{"compound": "orthorhombic AsBiS₃", "space_group": "No. 62", "system": "electron carriers", "method": "HSE06 + SOC", "highest power factor over relaxation time (300 K) [×10¹⁰ W/(m K² s)]": 9.0, "highest power factor over relaxation time (600 K) [×10¹⁰ W/(m K² s)]": 19, "highest power factor over relaxation time (900 K) [×10¹⁰ W/(m K² s)]": 26}
{"compound": "cubic BC₄CuN₄", "space_group": "No. 215", "system": "p-type carriers", "method": "HSE06 + SOC", "remark": "The holes are so heavy that they may hop rather than move in bands, which the calculation assumes", "highest power factor over relaxation time (300 K) [×10¹⁰ W/(m K² s)]": 11, "highest power factor over relaxation time (600 K) [×10¹⁰ W/(m K² s)]": 11, "highest power factor over relaxation time (900 K) [×10¹⁰ W/(m K² s)]": 10}